## La2N (space group P-3m1)
DFT (PBEsol) results
density of states within about 0.2 eV of the Fermi level: 0.820 states/eV per atom
mean Fermi velocity: 3.527 10⁵ m/s
shear modulus (Hill average): 11.92 GPa
Young's modulus (Hill average): 32.77 GPa
elastic constant C11: 102.5 GPa
elastic constant C12: 38.92 GPa

## Mg$_{2}$Pd (space group #139), cell parameters taken from Ti$_{2}$Pd
BEEF-vdW results
density of states within about 0.2 eV of the Fermi level: 0.340 states/eV per atom
mean Fermi velocity: 8.395 10⁵ m/s

## Pd$_{5}$Pb (space group #155)
PBEsol+SOC results
density of states within about 0.2 eV of the Fermi level: 0.705 states/eV per atom

## NbTe (space group #194)
r2SCAN meta-GGA results
density of states within about 0.2 eV of the Fermi level: 0.701 states/eV per atom
mean Fermi velocity: 4.601 10⁵ m/s

## B19 TiNi (space group #51)
HSE06 hybrid DFT results
density of states within about 0.2 eV of the Fermi level: 0.403 states/eV per atom
mean Fermi velocity: 4.490 10⁵ m/s

## AgCoP (space group #216), cell parameters taken from RhCoP
SCAN+rVV10 results
density of states within about 0.2 eV of the Fermi level: 0.292 states/eV per atom
mean Fermi velocity: 8.203 10⁵ m/s
spin polarisation near the Fermi level: 37.52 %
largest spin moment on one atom: 1.231 μB

## rutile NbO$_{2}$ (space group #136)
HSE06 hybrid DFT results
density of states within about 0.2 eV of the Fermi level: 0.280 states/eV per atom

## Hf$_{3}$PtCu$_{2}$ (space group #123)
r2SCAN meta-GGA results
density of states within about 0.2 eV of the Fermi level: 0.879 states/eV per atom
Drude plasma energy (mean over directions): 3.820 eV
Drude plasma energy (in the basal plane): 4.138 eV
Drude plasma energy (along c): 3.087 eV
resistivity times mean free path, ρλ (mean over directions): 11.77 10⁻¹⁶ Ω m²
resistivity times mean free path, ρλ (in the basal plane): 10.54 10⁻¹⁶ Ω m²

## ordered Sn$_{0.5}$Ge$_{0.5}$ (space group #166), under 0.5 GPa pressure
HSE06 hybrid DFT results
density of states within about 0.2 eV of the Fermi level: 0.104 states/eV per atom

## Ca$_{3}$Al (space group #187)
DFT (PBEsol) results
density of states within about 0.2 eV of the Fermi level: 1.171 states/eV per atom
mean Fermi velocity: 2.692 10⁵ m/s
Drude plasma energy (mean over directions): 3.720 eV
Drude plasma energy (in the basal plane): 3.981 eV
Drude plasma energy (along c): 3.134 eV
resistivity times mean free path, ρλ (mean over directions): 16.07 10⁻¹⁶ Ω m²

## VSe4 (space group P4/mcc)
r2SCAN meta-GGA results
density of states within about 0.2 eV of the Fermi level: 0.313 states/eV per atom

## In$_{4}$SnSb (space group #123)
r2SCAN meta-GGA results
density of states within about 0.2 eV of the Fermi level: 0.494 states/eV per atom